First-principles data

compound	space group	method	remark	K/G	longitudinal wave velocity [km/s]	transverse sound velocity [km/s]	Debye sound velocity v_D [km/s]	θ_D [K]	κ_ph,min [W/(m K)]
Sn2Sc5As	I4/mcm	r²SCAN	metallic, and in good metals electrons carry most of the heat	2.17	4.87	2.60	2.90	307	0.71